[PBEsol] CaMnO2 (Pmmm), 3 + 3 superlattice: net magnetic moment = 1.24 μB/atom
[HSE06] SrCaIr2O6 (C2/m), 2 + 2 superlattice: net magnetic moment = 0.20 μB/atom
[GAM] tetragonal Fe2CoNi4W (P4/mmm), 1/1 superlattice: net magnetic moment = 0.87 μB/atom
[HSE06] cubic Y3TiO (Pm-3m) (remark: doubtful): net magnetic moment = 0.62 μB/atom
[PBEsol] trigonal Mo3MnInSnC2 (P3m1), 2/2 superlattice (remark: doubtful): net magnetic moment = 0.18 μB/atom
[HSE06] tetragonal CeAgOS (P4/nmm): net magnetic moment = 0.25 μB/atom
[rev-vdW-DF2] NpO2F2 (neptunyl(VI) fluoride), 2D form, parallel bilayer, O-on-O stacking: net magnetic moment = 0.20 μB/atom
[r2SCAN] Y2FeAg (P4/mmm): net magnetic moment = 0.35 μB/atom